1. NbSe5 (Cmcm, no. 63): rev-vdW-DF2 magnetization M 0.00 μ_B/atom